Computed values

Task: estimate the DFT (r2SCAN) result for Sc3AgO (I4/mcm).
Answer: reflectivity for light of wavelength 450 nm 45 %, reflectivity for light of wavelength 550 nm 44 %, reflectivity for light of wavelength 633 nm 49 % and reflectivity for light of wavelength 650 nm 49 %

Q: What does DFT (r2SCAN) give for Y2RhAl8 (P4/mmm)?
A: The reflectivity for light of wavelength 450 nm is 60 %, the reflectivity for light of wavelength 550 nm is 56 %, the reflectivity for light of wavelength 633 nm is 54 % and the reflectivity for light of wavelength 650 nm is 54 %.

Task: estimate the r²SCAN+rVV10 result for Y3ZnC3 (Pmma).
Answer: reflectivity for light of wavelength 450 nm 32 %, reflectivity for light of wavelength 550 nm 33 %, reflectivity for light of wavelength 633 nm 39 % and reflectivity for light of wavelength 650 nm 40 %

Q: What does DFT (r2SCAN) give for SrAuGa2Sn (Imm2)?
A: The reflectivity for light of wavelength 450 nm is 56 %, the reflectivity for light of wavelength 550 nm is 54 %, the reflectivity for light of wavelength 633 nm is 58 % and the reflectivity for light of wavelength 650 nm is 59 %.

Task: estimate the DFT (r2SCAN) result for Sr4PdPt3 (Pmm2).
Answer: reflectivity for light of wavelength 450 nm 45 %, reflectivity for light of wavelength 550 nm 41 %, reflectivity for light of wavelength 633 nm 41 % and reflectivity for light of wavelength 650 nm 42 %

Q: What does DFT (r2SCAN) give for ZrPtIn (P-62c)?
A: The reflectivity for light of wavelength 450 nm is 50 %, the reflectivity for light of wavelength 550 nm is 57 %, the reflectivity for light of wavelength 633 nm is 56 % and the reflectivity for light of wavelength 650 nm is 56 %.

Task: estimate the r²SCAN+rVV10 result for HgSn3SbP (P21/m).
Answer: reflectivity for light of wavelength 450 nm 66 %, reflectivity for light of wavelength 550 nm 66 %, reflectivity for light of wavelength 633 nm 65 % and reflectivity for light of wavelength 650 nm 65 %

Task: estimate the DFT (r2SCAN) result for IrAu5Zn6 (C2/m).
Answer: reflectivity for light of wavelength 450 nm 56 %, reflectivity for light of wavelength 550 nm 63 %, reflectivity for light of wavelength 633 nm 72 % and reflectivity for light of wavelength 650 nm 74 %

Q: What does DFT (r2SCAN) give for Ca7Pd3 (P63mc)?
A: The reflectivity for light of wavelength 450 nm is 45 %, the reflectivity for light of wavelength 550 nm is 64 %, the reflectivity for light of wavelength 633 nm is 69 % and the reflectivity for light of wavelength 650 nm is 70 %.

Task: estimate the DFT (r2SCAN) result for Co3Pt (I4/mmm).
Answer: reflectivity for light of wavelength 450 nm 63 %, reflectivity for light of wavelength 550 nm 64 %, reflectivity for light of wavelength 633 nm 65 % and reflectivity for light of wavelength 650 nm 65 %

Task: estimate the DFT (r2SCAN) result for Os3AlSi2 (P4/mmm).
Answer: reflectivity for light of wavelength 450 nm 38 %, reflectivity for light of wavelength 550 nm 28 %, reflectivity for light of wavelength 633 nm 15 % and reflectivity for light of wavelength 650 nm 15 %

Task: estimate the DFT (r2SCAN) result for Pd8Ga2Se (C2/m).
Answer: reflectivity for light of wavelength 450 nm 49 %, reflectivity for light of wavelength 550 nm 52 %, reflectivity for light of wavelength 633 nm 54 % and reflectivity for light of wavelength 650 nm 54 %